First-principles data

When water attack facilitated by H2SO4(aq) on the SiN_x model cluster Si(OH)3-NHSiH3 with rupture of the Si–N bond (reactants plus 3 explicit H2O, preformed etchant complex conc. 1 M, associative mechanism) is calculated with ωB97M-V/SMD//B3LYP-D4 (remark: this method missed its lab check), the G_rel of the reactant complex (RC) at 25 °C, with the infinitely separated reactants set to zero is 22.8 kJ mol⁻¹, the ΔGIM relative to the sum of the isolated reactants (adduct intermediate, T = 25 °C) is 4.7 kJ mol⁻¹, the Gibbs free energy of TS2 (Si–N bond cleavage with H transfer) relative to the separated reactants at 25 °C is 28.2 kJ mol⁻¹ and the free energy of the product complex with respect to the isolated reactants at 25 °C is -31.7 kJ mol⁻¹.
We ran PBE0-D3(BJ)/SMD//B3LYP-D4 on Si-N bond breaking by H3PO4 (aqueous, SiO_xN_y cluster model Si(OSiH3)2(NH2)-NHSiH3) (microsolvated by 3 extra waters, 1 mol/L etchant, associative route) (remark: this method missed its lab check) and found that its G_rel of the reactant complex (RC) at 25 °C, with the infinitely separated reactants set to zero is -1.9 kJ mol⁻¹, its activation free energy from the separated reactants to the first transition state (Si–O bond formation) at 25 °C is 22.1 kJ mol⁻¹, its Gibbs free energy at 25 °C of adduct intermediate Int1 referenced to the infinitely separated reactants is -9.6 kJ mol⁻¹, its ΔG(TS2, 2 H transfers) vs. separated reactants at 25 °C is 5.6 kJ mol⁻¹, its ΔG of the second intermediate vs. separated reactants (adduct, 25 °C) is -19.7 kJ mol⁻¹ and its Gibbs free energy of TS3 (Si-N bond cleavage) relative to the separated reactants at 25 °C is -4.8 kJ mol⁻¹.
We ran r2SCAN-D4/SMD//B3LYP-D4 on the aqueous cleavage of the Ga-N bond of [Ga(OH)3-NH2]⁻ (a cluster model of GaN in an alkali) by HF with H3O⁺ (3 further explicit waters, etchant at 1 mol/L, its parts already together, a path on which the metal first binds the new group) (remark: this method missed its lab check; includes the metal's uptake of water; the metal may hold too few waters) and found that its G_rel of the reactant complex (RC) at 25 °C, with the infinitely separated reactants set to zero is -122.5 kJ mol⁻¹, its activation free energy from the separated reactants to the first transition state (Ga–F bond formation) at 25 °C is -112.3 kJ mol⁻¹, its Gibbs free energy of the intermediate (bond intact, new non-water ligand on the metal) relative to the separated reactants at 25 °C is -138.7 kJ mol⁻¹, its ΔG_TS2 relative to the free reactants (Ga-N breaking, T = 25 °C) is -104.9 kJ mol⁻¹ and its free energy of the product complex with respect to the isolated reactants at 25 °C is -145.1 kJ mol⁻¹.
When the aqueous cleavage of the Ga-O bond of Ga(OH)2(H2O)-OIn(OH)2(H2O) (a cluster model of an oxide of In, Ga, Zn or Sn, such as IGZO or ITO) by HF2⁻ (pathway with the entering group first bound to the metal, at 1 M etchant with 3 more explicit waters) is calculated with ωB97M-V/SMD//B3LYP-D4 (remark: this method missed its lab check; includes the metal's uptake of water; the metal may hold too few waters; forms with a further bridge, which can be much lower, were left out), the G_rel of the reactant complex (RC) at 25 °C, with the infinitely separated reactants set to zero is -49.6 kJ mol⁻¹, the activation free energy from the separated reactants to the first transition state (Ga–F bond formation) at 25 °C is -37.5 kJ mol⁻¹, the Gibbs energy change at 25 °C from the separated reactants to the first intermediate (bond uncleaved, metal bearing a new group other than water) is -39.8 kJ mol⁻¹, the G_rel(TS2) at 25 °C (Ga–F bond making, isolated reactants = 0) is -37.7 kJ mol⁻¹, the Gibbs free energy change at 25 °C from the separated reactants to the second intermediate, with the bond intact and a new non-water ligand on the metal center is -55.1 kJ mol⁻¹ and the free energy of the product complex with respect to the isolated reactants at 25 °C is -37.3 kJ mol⁻¹.